Simulation summary

MgO in Fm-3m, in shear on (111) along [-1-12], other stresses relaxed / r²SCAN (remark: past the first instability in r2SCAN) / smallest magnesium–oxygen separation at maximum stress between atoms that were neighbours at zero strain 2.01 Å / longest Mg-O distance at maximum stress among pairs that are neighbours in the undeformed lattice 2.49 Å
gaseous Mg(O2CH)⁻, singlet, anion of: (formato)magnesium / ωB97X-D3(BJ) / shortest centre–ligand Mg–O bond distance 2.255 Å / center-to-ligand d_max(Mg–O) 2.261 Å / O–Mg–O valence angle 59 deg
gaseous Mg(OAc)2⁺, doublet, rearranged, cation of: bis(acetato)magnesium / ωB97X-D3(BJ) / shortest d(Mg–O) 1.912 Å
gaseous Mg(acac)2(SMe2), acac: acetylacetonato / PBE0-D3(BJ) / shortest Mg–O bond distance between the central atom and a ligand 1.975 Å / r_max(Mg–O), central atom to ligand 1.989 Å / d(Mg-S), centre to ligand 2.684 Å / central Mg atomic charge from intrinsic atomic orbitals 1.62 e / QTAIM charge on the central Mg 1.76 e